First-principles data

| compound | space group | case | theory | remark | result |
|---|---|---|---|---|---|
| NbAl3 | I4/mmm | hydrogen diffusing interstitially, without tunneling correction, fastest direction, parallel to the (001) plane | r²SCAN+rVV10 + harmonic transition-state theory on rescaled r²SCAN geometries and vibrations | not checked against measurements | log10 diffusivity (m²/s, T = 100 °C) -13.3; log10 diffusivity (m²/s, T = 400 °C) -10.0; log10 diffusivity (m²/s, T = 800 °C) -8.5; activation energy for diffusion from the Arrhenius slope at 400 °C 0.54 eV; log10 of the diffusion pre-exponential factor D0 (m²/s) at 400 °C -5.9 |
| InGaZnO4 in the amorphous state | - | O atom (bonded to 4 Zn; 2.43 Å from the defect) at an O vacancy (charge 0; the missing O was bonded to 1 In, 1 Ga and 2 Zn; nearest metals Zn at 1.5 Å, Ga at 2.0 Å, Zn at 2.3 Å, In at 2.9 Å and Ga at 3.3 Å) | LAK on r²SCAN geometries | such values missed their lab check; a learned potential made the glass | ¹⁷O NMR quadrupolar coupling parameter C_Q -1.57 MHz |
| MoCp(CO)2(NO) adsorbed on Mo(110) precovered with 1.7 (Cp) per nm² | - | slab cell with a surface area of 1.75 nm² | rev-vdW-DF2 | an adsorbed state may be short-lived; it may split as it lands | nearest-neighbor distance from adsorbate Mo to surface Mo 2.80 angstrom; minimum adsorbate–surface C–Mo distance 2.19 angstrom; minimum adsorbate–surface O–Mo distance 2.09 angstrom; minimum adsorbate–surface N–Mo distance 2.08 angstrom; d_max(Mo-C) within the adsorbate 2.36 angstrom; C–C bond length in the adsorbate 1.43 angstrom |
| GaN (wurtzite), Mg content 8.33% and Ti content 8.33% of cation sites | - | (0001) film, εxx = εyy = -2%, single SQS cell (Ga40Mg4Ti4N48) | LDA | the same calculation in r2SCAN+rVV10 missed its lab check | ε∞ (E ⊥ c) 5.85; optical dielectric constant along the c-axis 6.25 |
| reaction Ni(CO)* → Ni* + CO* on Ni/Si-terminated NiSi(111) precovered with 13.0 Si per nm² | - | slab cell with a surface area of 1.16 nm² | harmonic transition-state theory on r²SCAN+rVV10//rev-vdW-DF2 | the same calculation in rev-vdW-DF2 missed its lab check on clean surfaces' barriers; only an estimate, as no saddle converged | log10 of the forward rate constant in s⁻¹ at 200 °C -4.7; log10 of the forward rate constant in s⁻¹ at 300 °C -1.8; log10 of the forward rate constant in s⁻¹ at 400 °C 0.3; log10 of the reverse rate constant in s⁻¹ at 300 °C, per site at unit coverages 8.8 |
| aqueous equilibrium [TaF6]⁻ + F⁻ ⇌ [TaF7]²⁻ | - | - | ωB97M-V/SMD//B3LYP-D4 with 12 explicit outer waters | this method missed its lab check; the method's mean absolute error on like measurements is 1.8 log units | log₁₀ K_bind (25 °C) 3.0; standard-state reaction Gibbs free energy (25 °C) -17.4 kJ/mol |
| V_O near the a-Al2O3/a-InGaZnO4 interface | - | z = 4.2 Å into a-Al2O3 (z = 0 at interface 2), bonding neighbors: 3 Al, EF = 0 at the a-InGaZnO4 VBM, O2 molecules as chemical potential reference | HISS | one site in one model; not converged with the cell's size; a lower structure may be missing; not checked against measurements | defect formation energy in charge state +2 -3.93 eV |
| Br + Au system (two neutral atoms in free space) | - | lowest-lying state found, measured from the free-atom dissociation limit | scalar-relativistic r²SCAN | not checked against measurements | pair interaction energy at an interatomic distance of 0.8 Å 599.6 eV; pair interaction energy at an interatomic distance of 0.9 Å 367.1 eV; pair interaction energy at an interatomic distance of 1 Å 225.8 eV; pair interaction energy at an interatomic distance of 1.1 Å 140.0 eV; pair interaction energy at an interatomic distance of 1.2 Å 87.45 eV; pair interaction energy at an interatomic distance of 1.3 Å 54.63 eV |